First-principles data

interface-adjacent H interstitial in the Al₂O₃/In₀.₅Ga₀.₅As(110) heterostructure, 0.1 Å into the amorphous Al2O3 from interface 2, the lower (110) face of In0.5Ga0.5As against Al2O3, bonded to 1 As at charge +1, bonded to 1 As at charge -1 | TASK (remark: one site in one model; shallow levels aren't counted) | stable charge state at the VBM of In₀.₅Ga₀.₅As 1 e | stable charge state for the Fermi level at the In₀.₅Ga₀.₅As conduction band minimum -1 e
As_Ga near the pseudomorphic In₀.₅Ga₀.₅As/InP(001) heterointerface, 2.3 Å inside the In₀.₅Ga₀.₅As layer from interface no. 1, 4-fold As coordination | HSE06 (remark: one site in one model; shallow levels aren't counted) | stable charge state at the VBM of In₀.₅Ga₀.₅As 2 e | stable charge state for the Fermi level at the In₀.₅Ga₀.₅As conduction band minimum 0.00 e